First-principles data

Task: estimate the PBE result for LaYAl2O6 (R32) (+2.4% biaxial strain in the (0001) plane).
Answer: lattice strain Δd/d0 of the (0001) planes -1.075 %

Q: What does rev-vdW-DF2 give for GeBi3SbTe7 (P3m1) (-3% biaxial strain in the (0001) plane)?
A: The lattice strain Δd/d0 of the (0001) planes is 3.455 %.

Q: What does PBE+D3(BJ) give for SnMoS2Se2 (P3m1) (+0.8% biaxial strain in the (0001) plane)?
A: The lattice strain Δd/d0 of the (0001) planes is -0.726 %.

Task: estimate the PBEsol result for Cr4ZnSiC2 (P-6m2) (-0.8% biaxial strain in the (0001) plane).
Answer: lattice strain Δd/d0 of the (0001) planes 0.648 %